Simulation summary

CuBaSb (P6_3/mmc, hexagonal) was studied in r2SCAN+rVV10, where its volume equals 28.7 Å³/atom.

Within HSE06 hybrid DFT, calcium peroxide (I4/mmm, tetragonal) is found to have a volume of 12.2 Å³/atom.

Within r2SCAN meta-GGA, the Sn2Au3Ca(001) surface (Pnma, orthorhombic) is found to have a work function of 4.13 eV.

Within rev-vdW-DF2, Bi2AsS2 (P-1) is found to have a density of 6.60 g/cm³ and an energy above competing phases of 192 meV/atom.

Ta8Zn15PbN24 (P1, triclinic) was studied in HSE06 hybrid DFT, where its volume equals 13.0 Å³/atom.

the Fe3Zr2Ge(0001) surface (P6_3/mmc, hexagonal) was studied in r2SCAN meta-GGA, where its surface energy equals 2.25 J/m2.

Within r2SCAN meta-GGA, the calcium monosilicide(001) surface (Pnma, orthorhombic) is found to have a surface energy of 1.02 J/m2.

Within r2SCAN+U, V7OsBa24O40 (I-4m2, tetragonal) is found to have a density of 5.88 g/cm³ and an energy above competing phases of 66 meV/atom.

Within r2SCAN+U, the neutral vanadium vacancy (Vac_V) in VGa2O4 (P4_122, tetragonal) is found to have a change of the net moment by a vacancy of 1 μB.

FeIr3 (Pm-3m) (pair: Fe Ir) was studied in PET-OMATPES, in a cluster expansion on structures that the potential relaxed and DFT didn't (remark: not scaled to DFT), where its share of antisites at 1000 K by a learned potential's cluster expansion, scaled to DFT equals 75 % and its ordering energy by a learned potential's cluster expansion, scaled to DFT equals 22 meV per atom.

Within r2SCAN+rVV10, AuPS4 (P-1, triclinic) is found to have a bulk modulus of 15 GPa.

ReHf3 (Immm, orthorhombic) was studied in r2SCAN meta-GGA, where its volume equals 19.9 Å³/atom.